First-principles data

| Compound | System | Functional | Remark | Partial charge of the reacting W atom at the transition state from Bader analysis [e] | Partial charge of the reacting O atom at the transition state from Bader analysis [e] | Partial charge of the reacting Mo atom at the transition state from Bader analysis [e] | Partial charge of the reacting N atom at the transition state from Bader analysis [e] |
|---|---|---|---|---|---|---|---|
| W (110), bare | reaction [CH2O]* + Mo(NtBu)2(NMe2)2 → NMe2* + [CH2O]Mo(NtBu)2(NMe2)* (Mo(NtBu)2(NMe2)2 = bis(tert-butylimido)bis(dimethylamido)molybdenum) at a full inhibitor layer of trimethoxy(propyl)silane (bound by Si(nPr)(OMe)3 → SiC5H13O2* + CH2O* + ½ H2; 2.0 per nm²), less one molecule per cell,, slab cell with a surface area of 1.48 nm² | r2SCAN+rVV10 | an unconfirmed saddle; the reference layer relaxed to a lower form | 0.39 | -1.16 | 2.26 | -1.16 |